Calculated properties

Sr6Nb7O21 (space group R-3), (21-31) face, outermost layer Sr6O7, subsurface Nb7O14
functional: DFT (r2SCAN)
vacuum work function: 1.07 eV

Eu2Rh5B4 (space group Fmmm), (001) face, outermost layer 2 B, subsurface Eu
functional: DFT (r2SCAN)
vacuum work function: 2.39 eV

Ru2NbIn (space group Fm-3m), (100) face, outermost layer 2 Ru, subsurface NbIn
functional: DFT (r2SCAN)
vacuum work function: 3.91 eV

Sc5TiN6 (space group C2/m), (131) face, outermost layer Sc5TiN6, subsurface Sc5TiN6
functional: DFT (r2SCAN)
vacuum work function: 2.55 eV

SnMoO4 (space group I41md), (101) surface, ending in half a plane of O over Sn
functional: DFT (r2SCAN)
vacuum work function: 4.35 eV

TaMnGe (space group P-62m), (10-10) face, outermost layer Mn, subsurface Ge
functional: DFT (r2SCAN)
vacuum work function: 3.99 eV

PdAl2 (space group Fm-3m), (100) face, outermost layer Pd, subsurface 2 Al
functional: DFT (r2SCAN)
vacuum work function: 3.98 eV

NiCu (space group P63/mmc), (10-11) surface, ending in half a plane of Cu over Ni
functional: DFT (r2SCAN)
vacuum work function: 4.76 eV